Simulation summary

formula  space group  functional  result
RbSTeY  R3m  PET-MAD-S 1.6 (machine-learned potential)  shear modulus (Hill average) 24.84 GPa; Young's modulus (Hill average) 61.59 GPa; elastic constant C11 74.18 GPa; elastic constant C12 19.12 GPa; elastic constant C13 23.32 GPa; elastic constant C33 75.13 GPa
CuNi2PdSc4  R-3m  MACE-MPA-0 (machine-learned potential)  shear modulus (Hill average) 41.18 GPa; Young's modulus (Hill average) 108.4 GPa; elastic constant C11 151.4 GPa; elastic constant C12 70.07 GPa; elastic constant C13 72.23 GPa; elastic constant C33 150.3 GPa
C2TaV  Pmmn  MACE-MPA-0 (machine-learned potential)  shear modulus (Hill average) 185.0 GPa; Young's modulus (Hill average) 464.4 GPa; Poisson's ratio (Hill average) 0.255; longitudinal speed of sound in a polycrystal 7.345 km/s; transverse speed of sound in a polycrystal 4.210 km/s; elastic Debye temperature 642.5 K
Ag2Ti  P4/nmm  EAM (force field)  shear modulus (Hill average) 29.40 GPa; Young's modulus (Hill average) 80.15 GPa; elastic constant C11 149.2 GPa; elastic constant C12 53.97 GPa; elastic constant C13 88.31 GPa; elastic constant C33 118.6 GPa
HfSi6TaTi  P2  PET-OMAD-S (machine-learned potential)  shear modulus (Hill average) 103.6 GPa; Young's modulus (Hill average) 252.7 GPa; Poisson's ratio (Hill average) 0.220; longitudinal speed of sound in a polycrystal 6.304 km/s; transverse speed of sound in a polycrystal 3.779 km/s; elastic Debye temperature 508.7 K
Ca2F8Sn  C2/m  PBEsol  shear modulus (Hill average) 26.94 GPa; Young's modulus (Hill average) 70.88 GPa; Poisson's ratio (Hill average) 0.316; longitudinal speed of sound in a polycrystal 5.110 km/s; transverse speed of sound in a polycrystal 2.653 km/s
Ti4MoCu3  P4/mmm  SevenNet-l3i5 (machine-learned potential)  shear modulus (Hill average) 34.03 GPa; Young's modulus (Hill average) 93.70 GPa; elastic constant C11 157.4 GPa; elastic constant C12 122.1 GPa; elastic constant C13 112.7 GPa; elastic constant C33 138.0 GPa
O8PbZr3  I-42m  PBEsol  shear modulus (Hill average) 48.28 GPa; Young's modulus (Hill average) 132.9 GPa; elastic constant C11 405.4 GPa; elastic constant C12 129.2 GPa; elastic constant C13 82.04 GPa; elastic constant C33 269.0 GPa